Computed values

The (100) surface plane of RhPtNi2 (space group I-4m2, no. 119) (7.3 Å thick film) was studied in PBEsol+DMFT, where its largest long-lived d-shell local moment in the paramagnetic state equals 0.594 Bohr magnetons, its maximum equal-time d-shell moment equals 1.289 Bohr magnetons and its m*/m_band equals 1.984.

Within r2SCAN, Hf4Pt4AlInSb2 (space group I-4) is found to have an average volume per atom of 20.8 Å³ per atom.